{"compound": "Hf2Zr2C", "space_group": "P-3m1", "method": "HSE12s", "density of states within about 0.2 eV of the Fermi level [states/eV per atom]": 0.514, "shear modulus (Hill average) [GPa]": 78.01, "Young's modulus (Hill average) [GPa]": 193.1, "elastic constant C11 [GPa]": 262.3, "elastic constant C12 [GPa]": 75.70, "elastic constant C13 [GPa]": 48.66}
{"compound": "Nb₅VMo₂", "space_group": "No. 5", "system": "-4.5% uniaxial strain parallel to [100]", "method": "PBEsol", "density of states within about 0.2 eV of the Fermi level [states/eV per atom]": 0.957, "energy relative to the unstrained cell [meV/atom]": 15.21, "uniaxial stress, positive in tension [GPa]": -8.076}
{"compound": "HfFeIrIn", "space_group": "No. 216", "method": "r2SCAN", "density of states within about 0.2 eV of the Fermi level [states/eV per atom]": 0.170, "mean Fermi velocity [10⁵ m/s]": 2.096}
{"compound": "Sr₂NbSnO₆", "space_group": "No. 87", "method": "r2SCAN", "density of states within about 0.2 eV of the Fermi level [states/eV per atom]": 0.284}
{"compound": "Ni₃FeAl₄", "space_group": "No. 123", "method": "PBEsol+SOC", "density of states within about 0.2 eV of the Fermi level [states/eV per atom]": 0.601}
{"compound": "MgTiPdIn", "space_group": "No. 216", "method": "r2SCAN", "density of states within about 0.2 eV of the Fermi level [states/eV per atom]": 0.511, "mean Fermi velocity [10⁵ m/s]": 4.032, "Drude plasma energy (mean over directions) [eV]": 4.046, "resistivity times mean free path, ρλ (mean over directions) [10⁻¹⁶ Ω m²]": 14.18}
{"compound": "PdAl₃", "space_group": "No. 11", "method": "OFR2", "density of states within about 0.2 eV of the Fermi level [states/eV per atom]": 0.317}
{"compound": "La₂PdCu", "space_group": "No. 123", "method": "r2SCAN+rVV10", "density of states within about 0.2 eV of the Fermi level [states/eV per atom]": 0.845, "mean Fermi velocity [10⁵ m/s]": 4.452}
{"compound": "α-ThSi2-type LaGe₂", "method": "TPSS", "density of states within about 0.2 eV of the Fermi level [states/eV per atom]": 0.365}
{"compound": "Sc₄Zr₂Al₂ON", "space_group": "No. 139", "system": "with the lattice vectors of Sc₄Zr₂In₂ON", "method": "HSE06", "density of states within about 0.2 eV of the Fermi level [states/eV per atom]": 0.565}
{"compound": "TiNi2Al", "space_group": "Fm-3m", "method": "HSE06", "density of states within about 0.2 eV of the Fermi level [states/eV per atom]": 0.579, "mean Fermi velocity [10⁵ m/s]": 4.478}
{"compound": "Hf3NiN", "space_group": "Cmcm", "method": "AM05", "density of states within about 0.2 eV of the Fermi level [states/eV per atom]": 0.427}